Simulation summary

VIr3 in P6_3/mmc, hexagonal
functional: GGA-PBEsol
elastic stiffness constant C33: 708.5 GPa
elastic stiffness constant C44: 176.4 GPa
isotropic Poisson ratio (VRH): 0.252
v_L (polycrystal): 5.772 km/s
aggregate shear-wave velocity V_S: 3.322 km/s
Debye temperature from elastic constants: 459.9 K

Ti3Ta3Ge4 in C2, Si substituting for Ge (site 2 of 3), 1 in 12
functional: vdW-DF3-opt1
mean density of states in a window of roughly ±0.4 eV centred on E_F: 0.406 states/eV per atom

BaBe2N2 in I4/mcm, neutral Be interstitial, 30-atom cell
functional: r²SCAN
computed maximum bandgap in the neighbourhood of the Fermi energy: 0.230 eV
computed HOMO-LUMO energy gap ΔE_HL: 0.000 eV

wolframite-type nickel molybdate, Ca replacing Mo (Ca_{Mo}), 25% Ca doping
functional: mBEEF
remark: not the ground state
total spin magnetic moment of the cell: 4 Bohr magnetons
max. atomic spin moment m_s: 0.983 Bohr magnetons

In4AlP3As2 in Imm2, orthorhombic, neutral antisite Al on the P sublattice (Al_{P}) (next to 4 In), 30-atom supercell, elemental reference states
functional: LDA
remark: doubtful: it includes the strain energy of another functional's geometry
formation energy E_f: 2.39 eV

Ba2ScBiO6 in R-3, rhombohedral, N replacing O (N_{O}), 1-in-18 replacement
functional: r²SCAN
computed maximum bandgap in the neighbourhood of the Fermi energy: 1.615 eV
computed HOMO-LUMO energy gap ΔE_HL: 0.526 eV

Ba6CaMg in I4/mmm
functional: HSE
mean density of states in a window of roughly ±0.2 eV centred on E_F: 1.144 states/eV per atom

strontium iodide (SrI2) in R-3m, rhombohedral, two-dimensional (2D) nanosheet, 2 layers thick
functional: mBEEF
ionisation energy: 7.36 eV

ordered Sn0.4375Si0.5625 in Cm, monoclinic, neutral missing Sn atom (v_{Sn}) (site 5 of 7), silicon-rich, 48 atoms/cell
functional: PET-OMat-S (machine-learned potential)
remark: doubtful: a label or description may not fit the structure that was computed
formation energy E_f: 0.35 eV

neodymium ditelluride (NdTe2) in P4/nmm, tetragonal
functional: rMS-RPBEl
max. atomic spin moment m_s: 2.948 Bohr magnetons

Sc6NiGa2 in P-62m
functional: HSE
mean density of states in a window of roughly ±0.4 eV centred on E_F: 0.596 states/eV per atom
spin polarisation near the Fermi level: 34.74 %
max. atomic spin moment m_s: 0.351 Bohr magnetons

UMnO4 in Imma, neutral Mn vacancy, 24-atom cell
functional: TASK
total spin magnetic moment of the cell: 13 Bohr magnetons
max. atomic spin moment m_s: 4.128 Bohr magnetons

HfNb3WC5 in R3m, rhombohedral, Ti replacing Hf (Ti_{Hf}), 1-in-4 replacement
functional: GGA-PBEsol
remark: doubtful: the cells may differ in a second way, such as a distortion that only some of them made, so their differences needn't come from the stated change
mean density of states in a window of roughly ±0.4 eV centred on E_F: 0.334 states/eV per atom

Sn2Mo2S5Se3 in Cm, monoclinic
functional: r2SCAN+D3(BJ)-ATM
remark: doubtful
hole effective mass m_h* harmonically averaged over directions: 1.066 m0

imiterite (Ag2HgS2) in P21/c, (010) surface, 15.7 Å film
functional: HSE12s
computed minimum direct band gap: 1.656 eV

LaRh2Si2N in I4/mmm, tetragonal, (100) surface plane, 8.0 Å thin film
functional: HSE12s
remark: doubtful: it includes the strain energy of another functional's geometry
surface formation energy: 1.88 J/m^2